Calculated properties

## Mn3Ga2Al [No. 65], (100) face, 3.8-Å-thick slab
HSE06 results
DOS within ~0.2 eV of EF: 0.345 states/eV per atom
spin polarization P close to the Fermi level: -0.08 %
largest single-site spin moment (m_max): 4.202 Bohr magnetons

## CrB-type NbB [No. 63], (100) face, 4.9-Å-thick slab
r2SCAN+D3(BJ)-ATM results
DOS within ~0.2 eV of EF: 0.643 states/eV per atom

## YScPd [Pnma], (001) surface, 12.5 Å film
r²SCAN results
DOS within ~0.2 eV of EF: 1.156 states/eV per atom

## BaRhCu2 [No. 166]
SCAN+rVV10 results
DOS within ~0.2 eV of EF: 0.489 states/eV per atom
Fermi velocity averaged over the Fermi surface: 4.973 10⁵ m/s

## Sc2Pd2Sn [No. 166], (0001) face, 14.7-Å-thick slab
r²SCAN results
DOS within ~0.2 eV of EF: 0.578 states/eV per atom

## Y2ScIn2 [No. 127], (100) face, 11.7-Å-thick slab
HSE06 results
DOS within ~0.2 eV of EF: 0.635 states/eV per atom

## CoNi3 [No. 166], (11-20) face, 3.7-Å-thick slab
PBEsol results
DOS within ~0.2 eV of EF: 1.590 states/eV per atom
spin polarization P close to the Fermi level: -79.67 %
largest single-site spin moment (m_max): 1.970 Bohr magnetons

## Sr4S3 [No. 166], (10-11) face, 3.6-Å-thick slab
HSE06 results
DOS within ~0.2 eV of EF: 0.342 states/eV per atom

## La3AuZn2 [No. 123], (110) face, 5.3-Å-thick slab
r²SCAN results
DOS within ~0.2 eV of EF: 1.345 states/eV per atom

## Pt4Pd3Sb [No. 139]
HSE12s results
DOS within ~0.2 eV of EF: 0.745 states/eV per atom

## Ru5Ni3 [P-6m2]
GAM results
DOS within ~0.2 eV of EF: 1.248 states/eV per atom

## CuGePSe [No. 160], (11-20) face, 5.8-Å-thick slab
HSE06 results
DOS within ~0.2 eV of EF: 0.307 states/eV per atom

## Ca3CuIn3Si2 [No. 189]
r²SCAN results
DOS within ~0.2 eV of EF: 0.218 states/eV per atom

## NbPt2Pd6 [No. 12], (001) face, 5.9-Å-thick slab
HSE06 results
DOS within ~0.2 eV of EF: 0.595 states/eV per atom

## TiNb4 [No. 12]
r2SCAN+rVV10 results
DOS within ~0.2 eV of EF: 1.367 states/eV per atom

## K2NaZnF6 [No. 225]
BEEF-vdW results
DOS within ~0.2 eV of EF: 0.848 states/eV per atom